Compound & Case & Theory & Remark & Result \\
\hline
otherwise H-terminated Si(001)-(2×1) & reaction Ge2H5* → GeH* + GeH4(g) (elimination from an adsorbed fragment; the group's GeH3 leaves with one of its own H atoms) at the two atoms of one dimer (Si-Ge2H5 and Si-H), 2.36 nm² simulation cell & r2SCAN+rVV10 & not checked against measurements & energy of reaction to the separated products 1.69 eV; E_rxn, adsorbed final state, no desorption 1.46 eV; product desorption energy 0.23 eV \\
T2-V5SiB2 & at the r2SCAN equilibrium geometry & LAK + Boltzmann transport with a constant mean free path & the same calculation in r2SCAN missed its lab check & 1/(e·abs(mean R_H)) at 295 K 1.45 ×10²² cm⁻³; Hall mobility μ_H at 295 K per nanometer of mean free path 2.56 cm²/(V s) \\
non-crystalline In-Zn oxide of metal composition In:Zn = 1:3 & In atom (bonded to 6 O; 3.32 Å from the defect) at an O vacancy (charge 0; the missing O was bonded to 1 In and 3 Zn; nearest metals Zn at 1.7 Å, Zn at 1.8 Å, In at 2.0 Å, Zn at 2.4 Å and In at 3.3 Å) & r²SCAN & such values missed their lab check, which had only other elements; a learned potential made the glass; the sign means little, as η is near 1 & indium-115 quadrupolar coupling C_Q 139 MHz; quadrupolar asymmetry parameter η_Q 0.94 \\
gaseous VI2 & name: vanadium diiodide & binary-encounter-Bethe (BEB) theory on Hartree-Fock orbitals with an ωB97M-V threshold & not checked against measurements; its ionization threshold is unsure; Hartree-Fock's electronic state may differ from DFT's & total ionisation cross section σ_ion for 70 eV electrons 14.7 Å²; total ionisation cross section σ_ion for 100 eV electrons 13.4 Å²; total ionisation cross section σ_ion for 200 eV electrons 9.86 Å²; total ionisation cross section σ_ion for 500 eV electrons 5.51 Å²; total ionisation cross section σ_ion for 1000 eV electrons 3.29 Å² \\
tetragonal (P42/nmc) ZrO2 with Ba on 6.25% of the cation sites and compensating vacancies on 3.12% of the O sites & stress-free, one quasi-random Zr30Ba2O62 cell & GGA-PBEsol & the same calculation in r2SCAN+rVV10 missed its lab check; the tetragonal cell is distorted, and is tetragonal only on average & tr(ε^S)/3 (static, relative) 41.5; minimum principal value of the static relative permittivity tensor at fixed strain 28.3; second-largest principal static permittivity at constant strain 45.8; largest principal low-frequency dielectric constant, clamped (fixed strain) 50.4 \\
amorphous In-Ga-Zn-O (In:Ga:Zn = 3:1:2) & Zn atom (bonded to 4 O at 1.87 to 2.08 Å), sample 4, generated by quenching, no defect introduced & r²SCAN & such values missed their lab check; a learned potential made the glass & ⁶⁷Zn quadrupole coupling constant (C_Q) 21.6 MHz; quadrupolar asymmetry parameter η_Q 0.65 \\
aqueous-phase scission of the silicon–oxygen bond in Si(OSiH3)3-OH (a molecular model for SiO2) by H3PO4 & extra explicit waters: 3, etchant: 1 M, mechanism: associative & r2SCAN-D4/SMD//B3LYP-D4 & this method missed its lab check & free energy of the product complex with respect to the isolated reactants at 25 °C 5.9 kJ mol⁻¹ \\
a-Ta2O5 (4.7 OH/nm²) & reaction Hf(NMe2)4 → HfC8H24N4(H2)* (in which the surface's O-H bond parts, with what it took from the surface in brackets; Hf(NMe2)4 = tetrakis(dimethylamido)hafnium) at a full inhibitor layer of bis(dimethylamino)dimethylsilane (bound by SiMe2(NMe2)2 + H* → SiC4H12N* + C2H7N; 3.1 per nm²), less one molecule per cell,, in-plane cell area 1.27 nm², pressure of the gas 10 Pa & transition-state theory on r2SCAN+rVV10 & not checked against measurements; a lower path may exist; from a constrained structure, not a true saddle; one patch of a glass that a learned potential made; the slab has a lower form; with estimated vibrations & log10 of the net rate per site in s⁻¹ at 150 °C, for this reaction in the absence of competing ones -7.2; log10 of the net rate per site in s⁻¹ at 250 °C, for this reaction in the absence of competing ones -7.1; log10 of the net rate per site in s⁻¹ at 350 °C, for this reaction in the absence of competing ones -7.1 \\
Mo(CO)3* → Mo(CO)2* + CO* on Si-terminated Mo3Si(110) & - & RPBE//rev-vdW-DF2 & an earlier saddle may be higher & E_a from the adsorbed reactant 0.67 eV \\
the reaction CHCHCHCH* → CHCHCCH* + H* on Si-terminated hexagonal MoSi2(10-11) & - & rev-vdW-DF2 & this method missed its lab check & E_a from the adsorbed reactant 0.83 eV \\
free-standing (011) slab of polar orthorhombic (Pca21) Hf0.5Zr0.5O2 with 12 cation layers & c-axis bulk polarization, alternating hafnium and zirconium planes, uncovered surfaces, face polarity assigned as cut & r2SCAN+rVV10 & not checked against measurements; the film left that phase as it relaxed, and what it became depends on the search & ECN of cation layer 7 from the P+ surface 6.3; ECN of cation layer 8 from the P+ surface 6.3; ECN of cation layer 9 from the P+ surface 6.4; ECN of cation layer 10 from the P+ surface 6.3; ECN of cation layer 11 from the P+ surface 6.5; ECN of cation layer 12 from the P+ surface 5.6 \\
model SiOCH: methylated a-SiO2, 2.8 Si-CH3 nm⁻², 1.4 OH nm⁻² & reaction [CH3O3S]* + Ru(tmm)(CO)3 → [CH3O3S]Ru(tmm)(CO)2* + CO (Ru(tmm)(CO)3 = tricarbonyl(trimethylenemethane)ruthenium) at a full inhibitor layer of methanesulfonic acid (bound by MeSO3H + OH* → CH3SO3* + H2O; 0.7 per nm²), in-plane cell area 1.45 nm², pressure of the gas 10 Pa & transition-state theory on optB88-vdW//r2SCAN+rVV10 & not checked against measurements; an unconfirmed saddle; one patch of a glass that a learned potential made; the slab may have a lower form; with estimated vibrations & log10 of the forward rate constant from the adsorbed state (s⁻¹) at 250 °C -4.7 \\
2-atom Pt cluster on the bare GaN(10-10) surface & most stable cluster geometry obtained, surface reaction not included & r2SCAN+rVV10 & this method missed its lab check & energy released per atom when isolated adatoms aggregate into the cluster (positive if exothermic) 0.32 eV; energy to remove one atom from the cluster as an isolated adatom 0.64 eV; energy per atom above the bulk-metal reference 1.71 eV; energy released per atom on forming the adsorbed cluster from free gas-phase atoms (positive if exothermic) 4.40 eV \\
pre-reaction complex of the gas-phase oxidative addition Ru(C6H6) + NH3 → RuH(C6H6)(NH2) & triplet multiplicity & r2SCAN-D4//ωB97X-D3(BJ) (ωB97X-V for some structures) & not checked against measurements & ΔH_298 with respect to the isolated reactants -109.0 kJ mol⁻¹ \\
electron-induced loss of a singly charged bromine cation from gas-phase WBr4 leaving neutral WBr3 and 2 free electrons & - & B2GP-PLYP-D3(BJ)//ωB97X-D3(BJ) & not checked against measurements & reaction threshold energy from thermochemistry at 0 K 15.14 eV \\
Ti vacancy in a stack of amorphous HfO2 between Ti3AlC(001) electrodes & electrode surface layer at interface 1, site coordination 4 Al + 1 C + 1 O, 7.2×10¹³/cm² & GGA-PBEsol & one site in one model; includes a wider rearrangement of the stack; not checked against measurements & formation energy at the electrode's Fermi level (against hcp Ti) 2.92 eV \\
AuCu3-type Sn3La & at the r2SCAN equilibrium geometry & r2SCAN + Boltzmann transport with a constant mean free path & not checked against measurements & transverse orbital magnetoresistance Δρ/ρ at Bλ = 100 T nm (averaged over three axes) 2.3 %; transverse orbital magnetoresistance Δρ/ρ at Bλ = 1000 T nm (averaged over three axes) 51 %; orbital Δρ/ρ (B ∥ I, three-axis average, Bℓ = 100 T nm) 1.6 %; orbital Δρ/ρ (B ∥ I, three-axis average, Bℓ = 1000 T nm) 21 % \\
SiH2F* ⟶ SiH2* + F* at the Si-terminated (011) facet of PtSi (lattice constants b < a < c) & - & optB88-vdW//rev-vdW-DF2 & the same calculation in rev-vdW-DF2 missed its lab check & E_a from the adsorbed reactant 0.60 eV \\
solid Ni(C12H28NP2STe)2 (C12H28NP2STe has SMILES CC(C)P(=S)(N=P([Te-])(C(C)C)C(C)C)C(C)C) & molecular crystal, space group P-1, 1 formula unit per primitive cell & r2SCAN+rVV10//rev-vdW-DF2 & the same calculation in rev-vdW-DF2 missed its lab check on differences between like compounds; melting and decomposition are ignored & log10(p_vap/Pa) at 25 °C -18.5; log10(p_vap/Pa) at 300 °C 0.5; log10(p_vap/Pa) at 350 °C 2.1; log10(p_vap/Pa) at 400 °C 3.5; temperature for a sublimation pressure of 1 Torr 625 K \\
Ir(C2H4) adsorbed on Al/Ir-terminated IrAl(110) & - & r2SCAN+rVV10//rev-vdW-DF2 & the same calculation in rev-vdW-DF2 missed its lab check & energy of formation from Ir(s), CH4(g) and H2(g) 2.44 eV \\
freestanding (100)-oriented tetragonal ZrO2 (P42/nmc) thin film with a thickness of 8 cation layers & indexed in a 3.6 × 3.6 × 5.2 Å basis, double-sided H2O adsorption, 1 per side per 37 Å² cell & r2SCAN on r2SCAN+rVV10 geometries & not checked against measurements; it may have no barrier to the lower form; sensitive to the arrangement of H; only metastable & absolute value of the vacuum-level discontinuity across the film 0.01 eV \\
wurtzite GaN with Sc on 50% of the cation sites & (0001) film at +1% biaxial strain, one quasi-random Ga24Sc24N48 cell & DFT-LDA & the same calculation in r2SCAN+rVV10 missed its lab check & high-frequency dielectric constant perpendicular to the c axis 6.45; ε_zz^∞ (z ∥ c) 6.78 \\
a-InGaZnO4 (cooling rate 270 K/ps) & O atom (bonded to 2 Ga and 2 Zn; 3.20 Å from the defect) at an O vacancy holding two H (charge 0; as two H on metals; the missing O was bonded to 1 In, 1 Ga and 2 Zn; nearest metals Ga at 1.8 Å, Zn at 2.0 Å, In at 2.2 Å, Zn at 2.3 Å and In at 3.6 Å) & HSE06 on r2SCAN geometries & such values missed their lab check; a learned potential made the glass & ¹⁷O quadrupole coupling constant (C_Q) 4.78 MHz \\
the gas-phase dissociative ionization e⁻ + ZnEt(NHMe) → ZnEt + NHMe⁺ (rearranged) + 2 e⁻ & - & ωB97M-V//ωB97X-D3(BJ) & not checked against measurements & reaction threshold energy from thermochemistry at 0 K 9.12 eV \\